Computed values

* the Σ9 (771)/(-5-57)[1-10] asymmetric tilt grain boundary in fcc Al: LAK + Landauer transport (remark: the same calculation in r2SCAN missed its lab check) area-specific resistance 0.460 fΩ m², average electron reflection coefficient, incident from the (771) grain 37.5 %, average electron reflection coefficient, incident from the (-5-57) grain 39.3 %, Landauer conductance divided by cross-sectional area 0.8355 ×10¹⁵ S/m²
* Σ87 (11 -7 2)[11-2] symmetric tilt grain boundary in bcc Mo: LAK + Landauer transport (remark: the same calculation in r2SCAN missed its lab check) area-specific resistance 0.872 fΩ m², mean reflection coefficient for electrons 50.1 %, Landauer conductance divided by cross-sectional area 0.5744 ×10¹⁵ S/m²
* Σ27 (115)[1-10] symmetric tilt grain boundary in fcc Ir: PBEsol + Landauer transport (remark: the same calculation in r2SCAN missed its lab check) area-specific resistance 0.596 fΩ m², mean reflection coefficient for electrons 55.1 %, Landauer conductance divided by cross-sectional area 0.9251 ×10¹⁵ S/m²
* (321) twin boundary in C11b MoSi2: LAK + Landauer transport (remark: the same calculation in r2SCAN missed its lab check on pure metals' clean boundaries; sensitive to the cell, as the crystal has few channels; may not be converged) area-specific resistance 42.1 fΩ m², mean reflection coefficient for electrons 81.7 %, Landauer conductance divided by cross-sectional area 0.01938 ×10¹⁵ S/m²
* MnP-type NiSi(010) with 3.5 N/nm² at its interface with another MnP-type NiSi(010), bottom-to-top order, close-packed directions parallel: PBEsol + Landauer transport (remark: the same calculation in r2SCAN missed its lab check on sharp joins of pure metals; an idealized interface) area-specific resistance 1.28 fΩ m², mean reflection coefficient for electrons 42.1 %, Landauer conductance divided by cross-sectional area 0.3297 ×10¹⁵ S/m²
* Σ59 (553)[1-10] symmetric tilt grain boundary in bcc W: r²SCAN + Landauer transport (remark: this method missed its lab check; may not be converged) area-specific resistance 1.65 fΩ m², mean reflection coefficient for electrons 58.0 %, Landauer conductance divided by cross-sectional area 0.3518 ×10¹⁵ S/m²
* O-decorated (2.7 atoms/nm²) fcc Cu(111)/hcp Ru(0001) interface, bottom layer named first, 13:12 surface-cell coincidence, residual strain ≤ 1.4%, close-packed rows at 16° to those of the preceding crystal: r²SCAN + Landauer transport (remark: this method missed its lab check on sharp joins of pure metals; an idealized interface; a lower structure may exist) area-specific resistance 0.961 fΩ m², mean reflection coefficient for electrons arriving from the bottom Cu layer 47.0 %, mean electron reflection probability for incidence from the upper Ru 66.0 %, Landauer conductance divided by cross-sectional area 0.5882 ×10¹⁵ S/m²
* hcp Ru(0001) / Si-terminated fluorite CoSi2(111) junction, bottom layer named first, 13:7 surface-cell coincidence, residual strain ≤ 1%, close-packed rows at 5° to those of the preceding crystal: PBEsol + Landauer transport (remark: the same calculation in r2SCAN missed its lab check on sharp joins of pure metals; an idealized interface) area-specific resistance 1.61 fΩ m², mean reflection coefficient for electrons arriving from the bottom Ru layer 76.0 %, average reflection probability of electrons arriving from the overlying CoSi2 52.1 %, Landauer conductance divided by cross-sectional area 0.3989 ×10¹⁵ S/m²